We ran r²SCAN+rVV10 on the reaction MoO2Cl2 → MoO2Cl* + Cl* at a full inhibitor layer of trichloro(propyl)silane (bound by Si(nPr)Cl3 → SiC3H7Cl2* + Cl*; 1.7 per nm²), less one molecule per cell, on bare TiN(100) surface (1.78 nm² supercell) (remark: not checked against measurements; its electronic state is in doubt) and found that its transition-state energy relative to the separated reactants is -3.21 eV, its activation energy from the adsorbed state is 1.10 eV, its ΔE‡ shift of the TS level by the inhibitor (inhibited − uninhibited, best site on each) is 0.74 eV and its reaction energy from the separated reactants to the adsorbed products is -3.38 eV.
We ran r²SCAN+rVV10 on the reaction Si-O + H2O → Si-OH + H-O of one molecule with one Si-O bond in amorphous Si2N2O (at one 1.64 Å bond picked as typical, with the attacked Si bonded to 1 O and 3 N, and the leaving O to 2 Si at an angle of 114° to the bond) (remark: barely checked against measurements; a learned potential made the glass; probably about 0.2 eV too low, to judge by coupled cluster on molecules; the attacked bond doesn't fully break) and found that its TS energy (relative to the isolated molecule and bare glass) is 1.99 eV.
We ran HSE06-D3(BJ)//r²SCAN+rVV10 on the reaction O-H* + MoCl5 → O-MoCl4* + HCl at a full inhibitor layer of acetic acid (bound by AcOH + OH* → C2H3O2* + H2O; 3.4 per nm²), less one molecule per cell, on amorphous SiO2 film surface with an areal OH density of 4.1/nm² (1.45 nm² supercell) (remark: not checked against measurements; one patch of a glass that a learned potential made; the slab has a lower form) and found that its transition-state energy relative to the separated reactants is 0.13 eV, its activation energy from the adsorbed state is 1.23 eV, its ΔE‡ shift of the TS level by the inhibitor (inhibited − uninhibited, best site on each) is 0.64 eV, its reaction energy from the separated reactants to the adsorbed products is -0.64 eV and its energy of the separated products relative to the separated reactants is -0.41 eV.
We ran PBE0-D3(BJ) on r²SCAN+rVV10 geometries on the reaction B-O + HF → B-F + H-O of one molecule with one B-O bond in BPSG with an atomic ratio B:P:Si = 3:2:14 (modeled as Si28B6P4O75) (at one 1.35 Å bond selected for low product energy, attacked B coordinated by 3 O, leaving O by 1 B and 1 Si, B–O–Si angle 134°) (remark: barely checked against measurements; the glass is a bond-switching model; probably about 0.2 eV too low, to judge by coupled cluster on molecules; the attacked bond doesn't fully break) and found that its TS energy (relative to the isolated molecule and bare glass) is 0.84 eV and its activation barrier ΔE‡ referenced to the molecule's most stable precursor state at the bond is 1.19 eV.
We ran HSE06-D3(BJ)//r²SCAN+rVV10 on the reaction O-H* + MoOCl4 → O-MoOCl3* + HCl at a full inhibitor layer of (dimethylamino)trimethylsilane (bound by SiMe3(NMe2) + H* → SiC3H9* + C2H7N; 2.7 per nm²) on amorphous Al2O3 film surface with an areal OH density of 7.2/nm² (1.11 nm² supercell) (remark: not checked against measurements; one patch of a glass that a learned potential made; the slab has a lower form) and found that its transition-state energy relative to the separated reactants is 0.53 eV, its activation energy from the adsorbed state is 1.40 eV, its ΔE‡ shift of the TS level by the inhibitor (inhibited − uninhibited, best site on each) is 1.91 eV, its reaction energy from the separated reactants to the adsorbed products is 0.32 eV and its energy of the separated products relative to the separated reactants is 0.22 eV.
When the reaction Hf(NEtMe)4 → Hf(NEtMe)3* + NEtMe* (Hf(NEtMe)4 = tetrakis(ethylmethylamido)hafnium) at a full inhibitor layer of ethanol (bound by EtOH → C2H5O* + ½ H2; 6.7 per nm²), less one molecule per cell, on clean W(110) (1.48 nm² supercell) is calculated with optB88-vdW//r²SCAN+rVV10 (remark: not checked against measurements; a higher saddle may lie on the way; from a constrained structure, not a true saddle; the reference layer relaxed to a lower form), the transition-state energy relative to the separated reactants is 2.74 eV, the activation energy from the adsorbed state is 3.80 eV and the ΔE‡ shift of the TS level by the inhibitor (inhibited − uninhibited, best site on each) is 5.42 eV.
When the reaction [C6H6N]* + MoCl5 → Cl* + [C6H6N]MoCl4 at a full inhibitor layer of aniline (bound by aniline + OH* → C6H6N* + H2O; 3.9 per nm²), less one molecule per cell, on amorphous Ta2O5 film surface with an areal OH density of 4.7/nm² (1.27 nm² supercell) is calculated with r²SCAN+rVV10 (remark: not checked against measurements; an unconfirmed saddle; one patch of a glass that a learned potential made; the slab has a lower form), the transition-state energy relative to the separated reactants is -0.59 eV.
When the reaction HfCl4 → HfCl3* + Cl* at a full inhibitor layer of butanethiol (bound by BuSH → C4H9S* + ½ H2; 6.1 per nm²) on bare Cu(111) (1.48 nm² cell) is calculated with optB88-vdW//r²SCAN+rVV10 (remark: not checked against measurements; a higher saddle may lie on the way; an inhibitor lifts off the surface, over an unknown barrier; includes a rearrangement of the surface; the inhibitors move aside, over an unknown barrier), the transition-state energy relative to the separated reactants is 1.74 eV, the activation energy from the adsorbed state is 2.18 eV and the ΔE‡ shift of the TS level by the inhibitor (inhibited − uninhibited, best site on each) is 2.45 eV.